Q: What does r²SCAN+rVV10 give for a full inhibitor layer of (dimethylamino)dimethyl(3,3,3-trifluoropropyl)silane (bound by SiMe2(C2H4CF3)(NMe2) → SiC6H13NF3* + CH3*) on clean (110) facet of W (1.48 nm² cell, 1.3 molecules per nm²) (remark: this form may be reached only by further steps)?
A: The mean length of the Si-W bonds to the surface is 2.72 Å, the mean length of the N-W bonds to the surface is 2.27 Å, the mean Bader charge of a molecule's largest adsorbed fragment is -0.40 e and the change in the cell's dipole moment from the uninhibited surface (positive if its positive end points outward) is 0.79 e Å.